Computed values

Formula & System & Functional & Remark & Result \\
\hline
(101) symmetric tilt grain boundary with tilt axis [010] in C11b MoSi2 & - & PBEsol & not checked against measurements & grain boundary energy 0.686 J m-2 \\
amorphous WO3 with 4.1 OH per nm² (a model of tungsten's native oxide) versus amorphous HfO2 with 6.7 OH per nm² & initial uptake of tetrakis(dimethylamido)hafnium after the inhibitor acetylacetone (enol) (100 Pa; a full layer wherever it stays), precursor at 10 Pa & transition-state theory on r²SCAN+rVV10 (no better than guessing on published processes) & this method missed its lab check on sticking probabilities; first steps on ideal surfaces, not a film's selectivity; one patch of a glass that a learned potential made; the limits are for a further step that takes 1 s or no time; this approach missed its lab check on selectivity; uptake on HfO2 may be too low; uptake on oxidised W is rough & log₁₀ of uptake rate on oxidized W over HfO2 (lower limit, 150 °C) 14.0; log₁₀ of uptake rate on oxidized W over HfO2 (lower limit, 250 °C) 13.3; log₁₀ of uptake rate on oxidized W over HfO2 (lower limit, 350 °C) 12.8; upper end of the estimated range of log10 of the oxidized W to HfO2 uptake rate ratio at 150 °C 20.8; upper end of the estimated range of log10 of the oxidized W to HfO2 uptake rate ratio at 250 °C 21.5; upper end of the estimated range of log10 of the oxidized W to HfO2 uptake rate ratio at 350 °C 21.6 \\